DFT results

We ran DFT-r2SCAN on PPdS (#60) and found that its r2SCAN λep at a hole doping of 0.1 h⁺/atom is 0.35, its logarithmic average phonon frequency ω_log at 0.1 holes per atom in r2SCAN is 8.3 meV, its Tc (anisotropic, r2SCAN, 0.1 holes/atom) is 0.1 K and its r2SCAN superconducting transition temperature at a doping of 0.1 holes per atom is 0.1 K.
When CdSSeZn (#160) is calculated with DFT-r2SCAN, the r2SCAN λep at a hole doping of 0.1 h⁺/atom is 0.23, the logarithmic average phonon frequency ω_log at 0.1 holes per atom in r2SCAN is 7.4 meV, the Tc (anisotropic, r2SCAN, 0.1 holes/atom) is 0.0 K and the r2SCAN superconducting transition temperature at a doping of 0.1 holes per atom is 0.0 K.
When AsCu3S4 (#31) is calculated with DFT-r2SCAN, the r2SCAN λep at a hole doping of 0.1 h⁺/atom is 0.22, the logarithmic average phonon frequency ω_log at 0.1 holes per atom in r2SCAN is 17.4 meV, the Tc (anisotropic, r2SCAN, 0.1 holes/atom) is 0.0 K and the r2SCAN superconducting transition temperature at a doping of 0.1 holes per atom is 0.0 K.